DFT results

MoAl [#51] | HSE06 | volume: 15.0 Å³ per atom
eriochalcite (H4CuO2Cl2), under an applied pressure of 5 GPa | rev-vdW-DF2 | net magnetic moment: 0.11 μB per atom
Ba2CuOsO6 [#87] | PBEsol | volume: 13.2 Å³ per atom
Pb2ZrSnO6 [#6] | mBJ | mean electron effective mass: 0.46 electron masses
Cd3Zn5S4Se4 [P3m1] | HSE06 | formation energy: -0.83 eV per atom
La4PtNi2Pd [#25] | HSE06 | calculated band gap: 0.00 eV
NaLiV2S4 [#164], at the lattice parameters of NaLiTa2S4 | rVV10 (remark: doubtful: the gap is so narrow that the bands may be inverted) | hole mass (harmonic mean over directions): 1.135 m_e
CoPd5 [P-6m2], -0.8% biaxial strain in the (0001) plane | MVS | density of states within about 0.2 eV of the Fermi level: 1.104 states/eV per atom | spin polarisation near the Fermi level: -67.25 % | largest spin moment on one atom: 2.237 μB
NbCu2 [Fd-3m] | PBEsol | bulk modulus: 182 GPa
Ti4WMn5 [#123] | PET-OMat-S (machine-learned potential) | formation energy: -0.27 eV per atom
AgCdSbS4 [#82] | PET-OMat-S+D3(BJ) (machine-learned potential) | shear modulus (Hill average): 8.39 GPa | Young's modulus (Hill average): 22.63 GPa | elastic constant C11: 32.04 GPa | elastic constant C12: 15.96 GPa | elastic constant C13: 26.61 GPa | elastic constant C33: 36.68 GPa
Cd3ZnSeTe3 [P3m1] | PBEsol | lowest optical phonon at the zone centre (negative if imaginary): 22.82 cm⁻¹
Rb2HgSe2 [#12] | PBEsol | calculated band gap: 1.45 eV
TiNiCo2 [#123], under an applied pressure of 2.5 GPa | PBEsol+SOC | net magnetic moment: 0.40 μB per atom
InB4N2As3 [#160] | PET-OMat-S (machine-learned potential) | formation energy: 0.15 eV per atom
TaZn3 [#187] | r2SCAN | elastic Debye temperature: 276.7 K
K2Li2HfS4 [C2/m] | GAM (remark: doubtful) | mean electron effective mass: 0.61 electron masses
C4H12Br4CuN2 [#15] | rVV10 | net magnetic moment: 0.04 μB per atom
LiCd3Ta2Pd18 [#107] | HSE06 | calculated band gap: 0.00 eV
IrAl2BiO8 [#65], at the lattice parameters of IrIn2BiO8 | HSE06 | largest spin moment on one atom: 1.198 μB
PdAgZnAl [#131] | MACE-MPA-0 (machine-learned potential) | energy relative to the F-43m order: 1.581 meV/atom
LiMn3C [#221] | MS-PBEl | density of states within about 0.2 eV of the Fermi level: 0.397 states/eV per atom | spin polarisation near the Fermi level: -34.10 % | largest spin moment on one atom: 2.862 μB
SrZrTeO6 [#149] | MACE-MPA-0 (machine-learned potential) | bulk modulus: 84 GPa
delafossite CuAlO2 [#166], ε_[0001] = +1%, uniaxial | PBEsol | mean electron effective mass: 0.65 electron masses